* tetragonal zirconium orthosilicate [No. 141], chlorine in an interstitial position (Cl(i)): DD-RSH-CAM (remark: a lower state may be missing; the carriers may be the host's own; a charge may not be stable; this method missed its lab check) transition level ε(-2/-1) measured from the VBM 7.12 eV, transition level ε(-2/-1) measured down from the CBM 0.88 eV
* c-silicon, platinum–lithium complex (Pt(Si)–Li(i)), in its lowest form at each charge: r²SCAN (remark: the spin is unsure) transition level ε(0/+1) measured from the VBM 0.34 eV, pressure coefficient of ε(+1/0) − EV 2 meV/GPa, pressure coefficient of the energy separation from the (+1/0) level up to the CBM -20 meV/GPa
* monoclinic Al7InN8 [No. 8], palladium in an interstitial position (Pd(i)), an ordered alloy: r2SCAN with HSE06 band edges (remark: a lower state may be missing; less sure for a partly filled d or f shell; an unsure finite-size correction; the host's gap may be too narrow) transition level ε(+2/+3) measured from the VBM 0.46 eV, transition level ε(+2/+3) measured down from the CBM 4.07 eV, transition level ε(+1/+2) measured from the VBM 1.24 eV, transition level ε(+1/+2) measured down from the CBM 3.29 eV
* cubic diamond (carbon), nitrogen in an interstitial position (N(i)), net spin 0 μB at charge +1 and 1 μB at charge 0: HISS (remark: this method missed its lab check) transition level ε(0/+1) measured from the VBM 0.92 eV, transition level ε(0/+1) measured down from the CBM 5.10 eV
* sapphire (aluminium oxide), boron-for-oxygen substitution (BO): G0W0@r2SCAN + r2SCAN relaxation energies (remark: the host's gap may be too narrow; not converged with the cell's size; not checked against measurements) transition level ε(+2/+3) measured from the VBM 4.77 eV
* HfZrO4 [Pc], C on O's site, on the O site with 2 Hf + 2 Zr neighbours at a mean 2.19 Å, net spin 0 μB at charge +2 and 1 μB at charge +1, in a metastable form at charge +2: HISS (remark: one charge is never the lowest (negative U); this method missed its lab check) transition level ε(+1/+2) measured from the VBM 3.29 eV, transition level ε(+1/+2) measured down from the CBM 3.21 eV
* orthorhombic hafnium dioxide [No. 29], nitrogen-for-oxygen substitution (NO), on the O site with 4 Hf neighbours at a mean 2.18 Å, net spin 0 μB at charge +5 and 1 μB at charge +4, in a metastable form at charge +5: DD-r2SCAN (remark: it has rearranged away from the named sites; one charge is never the lowest (negative U); an unsure charge correction; a lower structure may be missing; the host itself traps this carrier about as well) transition level ε(+4/+5) measured from the VBM 0.43 eV, transition level ε(+4/+5) measured down from the CBM 6.45 eV
* diamond-cubic germanium [No. 227], vacancy–lithium complex (V(Ge)–Li(i)), net spin 2 μB at charge -1 and 1 μB at charge -2: r²SCAN (remark: the spin is unsure; depends on the cell's size; less sure for a partly filled level; this method missed its lab check) transition level ε(-2/-1) measured from the VBM 0.25 eV, transition level ε(-2/-1) measured down from the CBM 0.20 eV
* wurtzite GaN [P63mc], Mn on Ga's site next to interstitial H, in its lowest form at each charge: r²SCAN (remark: not checked against measurements) transition level ε(0/+1) measured from the VBM 0.95 eV, pressure coefficient of ε(+1/0) − EV 9 meV/GPa, pressure coefficient of the energy separation from the (+1/0) level up to the CBM 27 meV/GPa
* substitutional CH on the Se site in freestanding single-layer 1T-SnSe2: r2SCAN+rVV10+SOC (remark: such values missed their lab check) transition level ε(+1/+2) measured from the VBM -0.51 eV, transition level ε(+1/+2) measured down from the CBM 1.59 eV, ε(+2/+1) vs. vacuum -6.81 eV, transition level ε(-1/+1) measured from the VBM 0.42 eV, transition level ε(-1/+1) measured down from the CBM 0.65 eV, ε(+1/-1) vs. vacuum -5.87 eV
* monoclinic IGZO [No. 10], magnesium–zinc complex (MgZn–ZnGa), with its cations ordered, net spin 1 μB at charge 0 and 0 μB at charge -1: HISS (remark: this method missed its lab check) transition level ε(-1/0) measured from the VBM 1.15 eV, transition level ε(-1/0) measured down from the CBM 2.90 eV
* beta-gallia [No. 12], hafnium–vacancy complex (HfGa–VGa), on the Ga site with 4 O neighbours at a mean 1.84 Å and the Ga site with 4 O neighbours at a mean 1.84 Å, net spin 1 μB at charge +1 and 2 μB at charge 0, in a metastable form at charge +1: HSE (remark: it has rearranged away from the named sites; one charge is never the lowest (negative U); may be a broken-symmetry spin state; its two charges lie on unlike sites) transition level ε(0/+1) measured from the VBM 0.36 eV, transition level ε(0/+1) measured down from the CBM 3.85 eV